Calculated properties

Crystal, System, Method, Effective number of nearest neighbors of Si, Mean Si bond length [Å], Effective number of nearest neighbors of Zr, Mean Zr bond length [Å], Effective number of nearest neighbors of O, Mean O bond length [Å]
"silicon-doped tetragonal-phase ZrO2 (P42/nmc), doping level 6.25% of cation sites", "polar-phase (111) in-plane lattice, ε∥ = -1%, this phase in its lowest-energy epitaxial orientation, single quasirandom Zr30Si2O64 supercell", r2SCAN+rVV10, 4.0, 1.674, 6.4, 2.137, 2.9, 2.077